According to GGA-PBE, a neutral Cu interstitial in SnGe4SiN8 (Pm) (28-atom cell, from the pure elements) (remark: doubtful: it includes the strain energy of another functional's geometry) has a formation enthalpy of 2.4 eV.

According to GGA-PBEsol, a neutral missing manganese atom in tetragonal MnFePtNi (P4mm, tetragonal) (32-site supercell, all Δμ = 0 relative to the elemental phases) has a formation enthalpy of 1.4 eV.